DFT results

compound; symmetry; theory; gap slope with pressure [meV/GPa]; calculated gap slope with log volume [eV]; calculated least direct gap slope with log volume [eV]; hydrostatic bulk modulus [GPa]
ZnGa2GeN4; I-42m; r2SCAN; 33.0; -6.35; -6.35; 193